Calculated properties

Calculations on S4Se4UZr3 (Pm, No. 6) with r²SCAN yield a cell volume per atom of 20.1 A^3/atom.